DFT (PBEsol) run on W2CSi (space group P-6m2) finished: density of states within about 0.4 eV of the Fermi level = 0.385 states/eV per atom
r2SCAN meta-GGA run on ordered Mg0.5Zn0.5O (space group R-3m), V_Zn^{0} center, 32-atom cell, from the pure elements finished: defect formation energy = 5.42 eV
DFT (PBEsol) run on ordered Hf0.5Zr0.5Al3 (space group I4mm) finished: elastic constant C33 = 213.7 GPa, elastic constant C44 = 87.43 GPa
PBE+D3(BJ) run on ScSbSeTe2 (space group R3m), 2D form, 2 layers finished: mean distance to the nearest neighbour = 2.843 Å, height between the outermost atoms = 16.79 Å, mean spacing of the layers = 9.869 Å